Simulation summary

According to LDA, the (11-20) surface of MnSiSb2 (P3m1) (6.0 Å film) has a density of states within about 0.2 eV of the Fermi level of 0.447 states/eV per atom, a spin polarisation near the Fermi level of 40.71 % and a largest spin moment on one atom of 4.217 μB. According to GGA-PBE, the (001) surface of CdIn2 (C2/m) (22.8 Å film) has a density of states within about 0.2 eV of the Fermi level of 0.434 states/eV per atom. At the vdW-DF-cx level, a two-dimensional crystal of monoclinic TaNb₂Se₆ (No. 12) (N = 2 layers) shows a density of states within about 0.2 eV of the Fermi level of 0.518 states/eV per atom. According to GGA-PBE, hexagonal TiPdGe (No. 189) (remark: doubtful) has a density of states within about 0.2 eV of the Fermi level of 0.496 states/eV per atom. According to GGA-PBE, trigonal AuCuSnBi(11-20) surface (No. 156) (6.7 Å thick film) has a density of states within about 0.2 eV of the Fermi level of 0.529 states/eV per atom. At the optB88-vdW level, orthorhombic WAl₂(100) surface (No. 65) (3.7 Å thick film) shows a density of states within about 0.2 eV of the Fermi level of 0.784 states/eV per atom. At the GGA-PBE level, the (010) surface plane of orthorhombic titanium monosilicide (TiSi) (No. 65) (6.3 Å thick film) shows a density of states within about 0.2 eV of the Fermi level of 0.753 states/eV per atom. According to optB88-vdW, MnP-type zirconium monotelluride(100) surface (11.1 Å thick film) has a density of states within about 0.2 eV of the Fermi level of 0.808 states/eV per atom. At the GGA-PBE level, the (111) surface of Fe (Fm-3m) (9.8 Å film) (remark: doubtful) shows a density of states within about 0.2 eV of the Fermi level of 1.796 states/eV per atom. According to LDA, a two-dimensional crystal of orthorhombic MoSeTe (No. 31) (layer count 1) has a density of states within about 0.2 eV of the Fermi level of 0.241 states/eV per atom. At the LDA (VWN) level, rock-salt hafnium nitride(001) surface (13.5 Å thick film) shows a density of states within about 0.2 eV of the Fermi level of 0.273 states/eV per atom. At the GGA-PBEsol level, orthorhombic HfTaNbC₃(010) surface (No. 44) (4.5 Å thick film) shows a density of states within about 0.2 eV of the Fermi level of 0.389 states/eV per atom. According to GGA-PBE, the (110) surface plane of cubic molybdenum monocarbide (MoC) (No. 216) (6.6 Å thick film) has a density of states within about 0.2 eV of the Fermi level of 0.588 states/eV per atom. According to r²SCAN, tetragonal Zr₂Ni(101) surface (No. 140) (6.0 Å thick film) has a density of states within about 0.2 eV of the Fermi level of 1.109 states/eV per atom. At the r²SCAN+rVV10 level, orthorhombic LaNiSi₂(001) surface (No. 63) (4.1 Å thick film) shows a density of states within about 0.2 eV of the Fermi level of 0.683 states/eV per atom. At the GGA-PBEsol level, trigonal AuCuSn₂(11-20) surface (No. 149) (11.0 Å thick film) shows a density of states within about 0.2 eV of the Fermi level of 0.434 states/eV per atom.